DFT results

V2FeCoIr2Al2 (space group P-4m2) by r2SCAN → atomic volume 13 Å3/atom
tetragonal AgNi4La2Sb3 (space group P-4m2) by r2SCAN → atomic volume 20 Å3/atom
rhombohedral ZnRhZr6 (space group R-3) by r2SCAN → atomic volume 20 Å3/atom
monoclinic WLiKF6 (space group C2/c) by r²SCAN+U → atomic volume 16 Å3/atom